Calculated properties

- In₂ZnCu₂S₅ [P1], Tl_In defect (site 1 of 2), 1 in 8: DFT-PBEsol substitutional energy 1.08 eV